La$_2$IrAg (R3m) / PET-OMat-S (machine-learned potential) (remark: without LO-TO splitting) / highest Γ-point phonon frequency 139 cm-1
CoPt3Ni4 (P4/mmm) / r2SCAN meta-GGA / magnetic moment per atom 0.79 Bohr magnetons per atom